Calculated properties

According to PBEsol on HSE06 geometries, Ta on Hf's site next to Y on Hf's site in HfO2 (Pca21) (charge +1, spin 1/2, about C1 symmetry, nucleus: Ta with 7 O at 1.92 to 2.25 Å, part of the defect, 4.84 Å from the atom with the most spin) (remark: transition-metal guests' couplings missed their lab check; the PAW potential made test molecules' isotropic parts too large; the electron may be partly the host's own; the isotropic part lacks core polarization) has an isotropic ¹⁸¹Ta hyperfine coupling a of 0.62 MHz.
At the DD-PBE0 on HSE06 geometries level, La on Hf's site next to Ta on Hf's site in HfZrO4 (Pc) (polar orthorhombic phase, Hf and Zr in alternate (001) planes, charge +1, spin 1/2, about C1 symmetry, nucleus: Ta with 7 O at 1.87 to 2.27 Å, part of the defect, 3.75 Å from the atom with the most spin) (remark: transition-metal guests' couplings missed their lab check; a lower, rearranged state exists; the PAW potential made test molecules' isotropic parts too large; the isotropic part lacks core polarization) shows an isotropic ¹⁸¹Ta hyperfine coupling a of -0.16 MHz.